compound  symmetry  system  method  near-Fermi-level density of states (DOS, window half-width ≈ 0.2 eV) [states/eV per atom]
BaMgAgGa  R3m  (112̄0) surface plane, 7.0 Å thick layer  r2SCAN meta-GGA  0.709